formula & space group & theory & result \\
\hline
Hf$_4$Rh$_5$Ir intermetallic & C2/m & r2SCAN meta-GGA & states at the Fermi level 0.36 per eV per atom \\
La$_2$YMgO (lanthanum yttrium magnesium oxide) & P4/mmm & r²SCAN+rVV10 & reflectance (450 nm) 55 %; reflectance (550 nm) 64 %; reflectance (633 nm) 62 %; reflectance (650 nm) 62 % \\
Pd$_8$GaTe$_2$ (palladium gallium telluride) & Immm & r2SCAN meta-GGA & calculated band gap 0.00 eV \\
BiCrSe$_3$ (bismuth chromium selenide) & P2$_1$/m & r²SCAN+rVV10 & Curie temperature 157 K; mean field temperature 344 K; Curie Weiss temperature 344 K; magnon bandwidth 89 meV \\
Fr$_2$NaEuF$_6$ (francium sodium europium fluoride) & Fm$\bar{3}$m & r²SCAN shifted to the HSE06 gap & refractive index at long wavelengths 1.48; electronic permittivity 2.20; refractive index at 589 nm 1.49; Abbe number 120; onset of direct absorption at 1 per μm 5.22 eV; calculated onset above band gap 0.07 eV \\
RuSbP & P2$_1$/c & r2SCAN meta-GGA & formation energy -0.39 eV per atom \\
Mg$_2$Au$_4$Ga intermetallic & C2/m & r2SCAN meta-GGA & states at the Fermi level 0.28 per eV per atom \\
InSn$_3$Bi intermetallic & P2$_1$/m & r²SCAN+rVV10 & density 7.84 g/cm³ \\
LaRh4Ir2 & I4/mmm & r2SCAN meta-GGA & resistivity times mean free path along worst axis 9.99 ×10⁻¹⁶ Ω m² \\
La5Co2Ag & I4/mcm & r2SCAN meta-GGA & field gradient Vzz (Co) 3.24 ×10²¹ V/m²; field gradient's asymmetry (Co) 0.28; quadrupole coupling size (Co) 33.0 MHz; highest NQR line (Co) 7.01 MHz; field gradient Vzz (Ag) -4.38 ×10²¹ V/m²; field gradient's asymmetry (Ag) 0.93 \\
Ba$_8$Ag$_2$Si (barium silver silicide) & Cm & r2SCAN meta-GGA & nearest neighbours (Ba–Si) 3.34 Å; nearest neighbours (Ba–Ag) 3.35 Å \\
Sr$_2$CeRhO$_6$ (strontium cerium rhodium oxide) & P2$_1$/c & r2SCAN meta-GGA & electrons per atom (filled shells, O 2p) 4.9; band centre from the valence band top (filled shells, O 2p) -3.07 eV \\
VCaSeO6 & P-31c & r2SCAN meta-GGA & elastic constant (C11) 278 GPa; elastic constant (C12) 142 GPa; elastic constant (C13) 55.7 GPa; elastic constant (C33) 134 GPa; elastic constant (C44) 44.7 GPa; elastic constant (C15) 20.7 GPa \\
C$_6$H$_4$N$_3$NaO$_3$S & P2$_1$/c & r²SCAN+rVV10 & energy above hull 307 meV/atom; cohesive energy 4.94 eV/atom; density 1.75 g/cm³ \\
LaGaTe$_2$ (lanthanum gallium telluride) & P2$_1$/m & r²SCAN+rVV10 shifted to the HSE06 gap & refractive index at long wavelengths 3.63; electronic permittivity 13.2; refractive index at 589 nm 4.50; birefringence at long wavelengths 0.265; birefringence at 589 nm 0.650; onset of direct absorption at 1 per μm 1.57 eV \\
SnV2O7 & Pa-3 & r2SCAN meta-GGA & bulk modulus 67 GPa \\